CuCdS$_{2}$ in P3m1 / PBEsol / volume: 20 Å³/atom
SnGeSSe(11$\bar{2}$0) surface in R3m, 4.0 Å thick film / PBEsol / electron affinity: 3.8 eV
CoMnCaP$_{2}$(100) surface in I$\bar{4}$m2, 5.7 Å thick film / PBEsol (remark: doubtful) / mean distance to the nearest neighbour: 2.319 Å / distance between the film's outermost nuclei: 4.139 Å / shortest distance between two atoms: 2.119 Å
AlGaCu$_{2}$O$_{4}$(11$\bar{2}$0) surface in P$\bar{3}$m1, 5.8 Å thick film / PBEsol / ionization potential: 4.9 eV
Al$_{4}$PAs$_{3}$ in Amm2, C at the As position (C$_\text{As}$) (site 2 of 2), 5.56% C doping / PBEsol / lattice constant a: 3.939 Å / lattice constant b: 7.857 Å / lattice constant c: 11.17 Å / mean distance from the doped site to its 4 nearest neighbours: 1.992 Å / change in volume per atom: -2.747 %
YB$_{2}$C$_{2}$ in C2/m, neutral Y vacancy (V$_\text{Y}$), simulation box of 30 atoms / r2SCAN / mean outward shift of the defect site's first shell of neighbours: 0.018 Å / largest shift of a host atom: 0.088 Å
IrTaSi in Pnma, Fe at the Ir position (Fe$_\text{Ir}$), on 1 of 8 sublattice sites / PBEsol / density of states within about 0.4 eV of the Fermi level: 0.373 states/eV per atom
alpha-tin in Fd$\bar{3}$m / PBEsol / bulk modulus: 42 GPa [experiment: bulk modulus 42.6 GPa (α (diamond cubic))]
MgCdCl4 in C2/m / PBEsol+D3(BJ) / hole mass (harmonic mean over directions): 1.439 m_e
GaIn$_{2}$P$_{2}$As(100) surface in Imm2, 8.3 Å thick film / PBE / calculated band gap: 1.2 eV
ZnMg$_{4}$O$_{5}$(100) surface in C2/m, 12.9 Å thick film / rigid-ion Morse (force field) / surface energy: 2.9 J/m2
GaAl5N3As3 in P3m1, Hg substituting for Al (site 5 of 5), 20% Hg / r2SCAN / lattice constant a: 3.596 Å / lattice constant c: 18.18 Å / mean distance from the doped site to its 3 nearest neighbours: 2.239 Å / change in volume per atom: 6.410 %